Calculated properties

When the (11$\bar{2}$0) ordered Cd$_{0.5}$Hg$_{0.5}$S surface [R3m] (t$_{film}$ = 6.2 Å) is calculated with SCAN, the valence band maximum below the vacuum level is 6.0 eV.
We ran r²SCAN on the (100) ordered Ga$_{0.2}$Al$_{0.8}$P$_{0.4}$As$_{0.6}$ surface [I$\bar{4}$m2] (t$_{film}$ = 4.0 Å) and found that its valence band maximum below the vacuum level is 5.9 eV.